Simulation summary

Formula; Symmetry; Method; Result
monoclinic Sr₃La₂UN₆; C2/m; r2SCAN; "m_e* (DOS) 5.1 m_0; effective DOS N_c (T = 300 K) 2.9e+20 cm⁻³; energy separation to the next conduction band 0.02 eV; effective hole mass 1.8 m_0; DOS effective mass m*_DOS (holes) 5.6 m_0; effective density of states in the valence band at 300 K 3.3e+20 cm⁻³"
monoclinic MnPtSbO₆; C2/c; r²SCAN+U; volumetric mass density 7.79 g/cc
tetragonal Ce₂Pt₂In; P4/mbm; r2SCAN; "fractional change in magnetic moment per fractional change in volume 1.90; bulk modulus 86.2 GPa"
rhombohedral TlCu₂AsBr₆; R3̄; r²SCAN + SOC; "valence-band spin-splitting energy 0.00 meV; valence-band spin-splitting coefficient α 0.00 eV Å; conduction-band spin splitting 0.00 meV; coefficient α of the linear-in-k spin splitting in the conduction band 0.00 eV Å"